With PET-OMat-S (machine-learned potential), we obtain for Cs4HfGeCl12 (R-3m) (remark: without LO-TO splitting) a highest zone-center phonon frequency of 315 cm⁻¹. With PET-OMat-S (machine-learned potential), we obtain for PdAg3 (I4/mmm) (+3% uniaxial strain along [001]) (remark: without LO-TO splitting) a highest zone-center phonon frequency of 166 cm⁻¹.